{"compound": "In₂CuHf₆", "space_group": "No. 189", "method": "r2SCAN meta-GGA", "bare plasma frequency ωpl [eV]": 3.86, "root-mean-square Fermi velocity [×10⁵ m/s]": 4.14, "resistivity–mean free path product (ρλ) [×10⁻¹⁶ Ω m²]": 14.2, "min. plasma freq. [eV]": 1.68, "ħω_p (max) [eV]": 6.25, "ρ0λ along the best axis [×10⁻¹⁶ Ω m²]": 5.61}
{"compound": "GaMg₄Sr", "space_group": "No. 63", "method": "r2SCAN meta-GGA", "bare plasma frequency ωpl [eV]": 3.93, "root-mean-square Fermi velocity [×10⁵ m/s]": 5.41, "resistivity–mean free path product (ρλ) [×10⁻¹⁶ Ω m²]": 19.1, "min. plasma freq. [eV]": 3.35, "ħω_p (max) [eV]": 4.63, "ρ0λ along the best axis [×10⁻¹⁶ Ω m²]": 15.6}